First-principles data

[r2SCAN] GdNiAl2 [Cmcm, no. 63]: magnetization M = 1.84 μB per atom
[r2SCAN] Na3LuSnO5 [C2/m, no. 12]: magnetization M = 0.00 μB per atom
[r2SCAN] BaRuSbF [P4/mmm]: magnetization M = 0.00 μB per atom
[r2SCAN] Na3FeO2 [C2/m, no. 12]: magnetization M = 0.00 μB per atom
[r2SCAN] RbCr5S8 [C2/m, no. 12]: magnetization M = 0.00 μB per atom
[HSEsol] Rb3As7 [Cm]: magnetization M = 0.00 μB per atom
[r2SCAN] LiMgAgC4 [Cm]: magnetization M = 0.00 μB per atom
[HSE06] CsTlF3 [Fm-3m, no. 225]: magnetization M = 0.00 μB per atom
[PBE] Ni3Zn2Al [P4/mmm, no. 123]: magnetization M = 0.00 μB per atom
[PBE] Ta2Fe3Co [P63/mmc, no. 194]: magnetization M = 0.00 μB per atom
[HSE06] Cu3PSeS3 [Pmn21, no. 31]: magnetization M = 0.00 μB per atom
[HSE06] Rb2BaHfSi2O8 [P-3m1, no. 164]: magnetization M = 0.00 μB per atom
[r2SCAN] LuHfF7 [Imm2, no. 44]: magnetization M = 0.00 μB per atom
[r2SCAN+rVV10] GeF2 (germanium difluoride) [P212121, no. 19]: magnetization M = 0.00 μB per atom
[r2SCAN+rVV10] GdWO4Cl [C2/m, no. 12]: magnetization M = 0.00 μB per atom
[r2SCAN+rVV10] Se15Br2Cl2 [C2, no. 5]: magnetization M = 0.00 μB per atom
[r2SCAN+rVV10] CaZn2Bi2 [P-3m1, no. 164]: magnetization M = 0.00 μB per atom
[r2SCAN+U+rVV10] KTiCl3 [C2/c, no. 15]: magnetization M = 0.00 μB per atom
[r2SCAN] NbTcB [Pmma, no. 51]: magnetization M = 0.00 μB per atom
[r2SCAN] Cs2Zn3Se4 [Ibam]: magnetization M = 0.00 μB per atom
[r2SCAN+U] CuNiO(SO4) [C2/m]: magnetization M = 0.00 μB per atom
[r2SCAN+rVV10] tetragonal potassium hexabromotellurate: magnetization M = 0.00 μB per atom
[PBE] BaSb2O6 (barium antimonate) [P-31m, no. 162]: magnetization M = 0.00 μB per atom
[rev-vdW-DF2] Au4I3Cl [Imm2]: magnetization M = 0.00 μB per atom
[PBE] CoPt2Be [P4/mmm, no. 123]: magnetization M = 0.60 μB per atom
[PBE] altaite (lead telluride): magnetization M = 0.00 μB per atom
[r2SCAN+rVV10] Lu2SnTe4 [C2/m, no. 12]: magnetization M = 0.00 μB per atom
[r2SCAN+U] Mn4Pd9O26 [C2/m]: magnetization M = 0.00 μB per atom
[r2SCAN] Mn2VF6 [P-31m, no. 162]: magnetization M = 0.78 μB per atom
[HSE06] H2Si2CO3 [P21]: magnetization M = 0.00 μB per atom
[r2SCAN] Cs3TaS4 [Cmc21, no. 36]: magnetization M = 0.00 μB per atom
[r2SCAN+U] Li2CoCrO4 [P3m1]: magnetization M = 0.00 μB per atom